Computed values

r²SCAN+rVV10 with HSE06 band edges run on HgIn4As4Se (R3m), La on Hg's site finished: (+1/0) thermodynamic transition level above the valence band edge = 0.30 eV, (+1/0) thermodynamic transition level below the conduction band edge = 0.00 eV
r2SCAN run on MgTiIrAl (F-43m), (100) surface, ending in half a plane of TiAl over MgIr finished: direction-averaged surface stress (tensile positive) = 3.4 N/m
r2SCAN run on monoclinic SRO (Cm, no. 8), (201̄)-oriented surface, outermost layer SrO, subsurface 2 O, from the bulk band edges finished: ionization energy = 3.75 eV
r²SCAN with HSE06 band edges run on Gd2S3-type Y2O3 (Pnma), Mn on Y's site, site 4c at 0.26 0.25 0.95 (remark: further charges may be stable) finished: (0/−1) thermodynamic transition level above the valence band edge = 2.28 eV, (0/−1) thermodynamic transition level below the conduction band edge = 1.99 eV